DFT results

GGA-PBEsol gives the (001) surface of YCu3P2 (C2/m) (12.7 Å film) a mean nearest-neighbour (NN) spacing of 2.399 Å, a slab thickness between the outermost nuclei of 11.18 Å and a minimum interatomic distance of 2.246 Å. r²SCAN gives the Pt$_2$NiCuAl$_6$ (010) surface (Cm, No. 8) (8.3 Å thin film) a mean nearest-neighbour (NN) spacing of 2.455 Å, a slab thickness between the outermost nuclei of 6.331 Å and a minimum interatomic distance of 2.346 Å. HSE gives the (100) surface of Ba5SSe4 (Immm) (4.6 Å film) a mean nearest-neighbour (NN) spacing of 3.087 Å, a slab thickness between the outermost nuclei of 8.183 Å and a minimum interatomic distance of 2.996 Å. r²SCAN predicts that the TiRh$_2$Al$_3$ (110) surface (P4/mmm, No. 123) (4.2 Å thin film) has a mean nearest-neighbour (NN) spacing of 2.538 Å, a slab thickness between the outermost nuclei of 2.115 Å and a minimum interatomic distance of 2.478 Å. HSE gives the CaYAgS$_3$ (100) surface (P2$_1$/m, No. 11) (14.6 Å thin film) a mean nearest-neighbour (NN) spacing of 2.606 Å, a slab thickness between the outermost nuclei of 13.52 Å and a minimum interatomic distance of 2.437 Å. r²SCAN predicts that the HfPd$_2$Au (110) surface (P4/mmm, No. 123) (4.8 Å thin film) has a mean nearest-neighbour (NN) spacing of 2.678 Å, a slab thickness between the outermost nuclei of 2.851 Å and a minimum interatomic distance of 2.619 Å. r²SCAN predicts that the (100) surface of Au5Ag4 (I4/mmm) (17.3 Å film) has a mean nearest-neighbour (NN) spacing of 2.855 Å, a slab thickness between the outermost nuclei of 16.01 Å and a minimum interatomic distance of 2.803 Å. GGA-PBEsol gives the Mn$_5$Si (110) surface (P4/mmm, No. 123) (5.8 Å thin film) (remark: doubtful) a mean nearest-neighbour (NN) spacing of 2.322 Å, a slab thickness between the outermost nuclei of 4.390 Å and a minimum interatomic distance of 2.252 Å. r²SCAN gives the Ta$_3$Ru$_4$Al (110) surface (P4/mmm, No. 123) (4.3 Å thin film) a mean nearest-neighbour (NN) spacing of 2.551 Å, a slab thickness between the outermost nuclei of 2.182 Å and a minimum interatomic distance of 2.506 Å. HSE gives the Cs$_2$RhF$_4$Cl$_2$ (100) surface (I4/mmm, No. 139) (3.5 Å thin film) a mean nearest-neighbour (NN) spacing of 2.277 Å, a slab thickness between the outermost nuclei of 2.563 Å and a minimum interatomic distance of 1.904 Å. r²SCAN predicts that the HfTaCN (11$\bar{2}$0) surface (R$\bar{3}$m, No. 166) (7.9 Å thin film) has a mean nearest-neighbour (NN) spacing of 2.135 Å, a slab thickness between the outermost nuclei of 6.389 Å and a minimum interatomic distance of 2.036 Å. r²SCAN gives the Hf$_3$TiIn (001) surface (Cmcm, No. 63) (8.7 Å thin film) a mean nearest-neighbour (NN) spacing of 2.923 Å, a slab thickness between the outermost nuclei of 6.787 Å and a minimum interatomic distance of 2.760 Å. GGA-PBEsol predicts that a (0001)-cut slab of TiZn$_3$ (ca. 8 Å thick, outermost zinc exchanged for silver) has a mean nearest-neighbour (NN) spacing of 2.698 Å, an out-of-plane distance between the outermost atoms of 6.687 Å and a nearest-neighbour distance from a substitution site to the rest of the slab of 2.771 Å. HSE gives the titanium orthosilicate (100) surface (P$\bar{4}$2$_1$m, No. 113) (10.9 Å thin film) a mean nearest-neighbour (NN) spacing of 1.766 Å, a slab thickness between the outermost nuclei of 10.57 Å and a minimum interatomic distance of 1.698 Å. r²SCAN gives the (100) surface of HfPdGa2 (Pnma) (9.8 Å film) a mean nearest-neighbour (NN) spacing of 2.583 Å, a slab thickness between the outermost nuclei of 8.876 Å and a minimum interatomic distance of 2.438 Å. r²SCAN gives the VMo$_2$CrN$_4$ (11$\bar{2}$0) surface (P$\bar{6}$m2, No. 187) (4.1 Å thin film) a mean nearest-neighbour (NN) spacing of 1.961 Å, a slab thickness between the outermost nuclei of 2.718 Å and a minimum interatomic distance of 1.872 Å. r²SCAN predicts that the Ni$_8$ZnSi$_2$ (001) surface (Immm, No. 71) (15.8 Å thin film) has a mean nearest-neighbour (NN) spacing of 2.332 Å, a slab thickness between the outermost nuclei of 14.40 Å and a minimum interatomic distance of 2.255 Å. HSE predicts that the (110) surface of Co2P2O7 (C2/m) (15.0 Å film) has a mean nearest-neighbour (NN) spacing of 1.620 Å, a slab thickness between the outermost nuclei of 14.13 Å and a minimum interatomic distance of 1.510 Å. r2SCAN+D3(BJ) gives a 2D sheet of cobalt(IV) oxide (R$\bar{3}$m, No. 166) (1 ML) a mean nearest-neighbour (NN) spacing of 1.853 Å, an out-of-plane distance between the outermost atoms of 1.865 Å and a cell length a of 2.773 Å. r²SCAN predicts that the Sc$_5$SiTe$_4$ (100) surface (I4/m, No. 87) (9.1 Å thin film) has a mean nearest-neighbour (NN) spacing of 2.733 Å, a slab thickness between the outermost nuclei of 8.699 Å and a minimum interatomic distance of 2.579 Å. GGA-PBEsol gives a (010)-cut slab of Ca$_2$Pt$_2$Cd (ca. 9 Å thick, outermost platinum exchanged for nickel) a mean nearest-neighbour (NN) spacing of 2.697 Å, an out-of-plane distance between the outermost atoms of 7.696 Å and a nearest-neighbour distance from a substitution site to the rest of the slab of 2.326 Å. HSE predicts that the In$_3$AsSSe$_2$ (100) surface (Pmn2$_1$, No. 31) (6.2 Å thin film) has a mean nearest-neighbour (NN) spacing of 2.495 Å, a slab thickness between the outermost nuclei of 6.867 Å and a minimum interatomic distance of 2.379 Å. HSE predicts that the Cd$_2$Mn$_3$O$_8$ (110) surface (C2/m, No. 12) (5.0 Å thin film) (remark: not the ground state) has a mean nearest-neighbour (NN) spacing of 1.859 Å, a slab thickness between the outermost nuclei of 3.920 Å and a minimum interatomic distance of 1.684 Å. r²SCAN predicts that the SrRuFeO$_6$ (11$\bar{2}$0) surface (P312, No. 149) (10.1 Å thin film) has a mean nearest-neighbour (NN) spacing of 1.868 Å, a slab thickness between the outermost nuclei of 10.69 Å and a minimum interatomic distance of 1.658 Å.